{"formula": "Rb2Te2", "sg": "Pbam", "xc": "DD-r2SCANH with spin-orbit coupling", "DD-r²SCANH Eg(min. direct) − Eg(fundamental) [eV]": 0.08}
{"formula": "Na2LiPS4", "sg": "#111", "xc": "DD-r2SCANH", "DD-r²SCANH Eg(min. direct) − Eg(fundamental) [eV]": 0.13}